According to r2SCAN+rVV10, CsPO3 (Pbcm) has a magnetic moment of 0.00 Bohr magnetons per atom. According to r2SCAN+rVV10, RbB3O5 (C2/c) has a magnetic moment of 0.00 Bohr magnetons per atom.